Calculated properties

AlIn2GaN4 [Cm]
functional: GFN1-xTB (tight binding)
volume: 14.8 Å³ per atom

TiNbMo2 [C2/m]
functional: PET-OMat-S (machine-learned potential)
bulk modulus: 188 GPa